Computed values

compound & case & functional & remark & result \\
\hline
regular O atom near the a-Al₂O₃/a-InGaZn₄O₇ interface & 6.7 Å into the amorphous InGaZn4O7 from interface 2, total charge +1, reaction: O-H → H on another O, sought towards the channel's middle & HSE06 & one path at one site in one model; the products have a lower arrangement; not checked against measurements & reverse barrier 0.55 eV; reaction energy (final less initial state) 0.25 eV \\
a-In-Zn-O (cation ratio In:Zn = 1:2) & Zn atom (bonded to 4 O; 3.55 Å from the defect) at an O vacancy holding one H (charge +1; as H on metal; the missing O was bonded to 2 In and 2 Zn; nearest metals Zn at 2.0 Å, Zn at 2.1 Å, In at 2.1 Å, In at 2.4 Å and Zn at 3.4 Å) & r2SCAN & not checked against measurements; a learned potential made the glass; without the cell's charged background, about 0.2 eV higher per unit of positive charge; with the core hole its sign may differ & initial-state Zn 1s binding-energy shift (relative to its element's mean in the defect-free film) 0.05 eV; initial-state Zn 1s binding-energy shift (relative to the same atom without the defect) -0.01 eV \\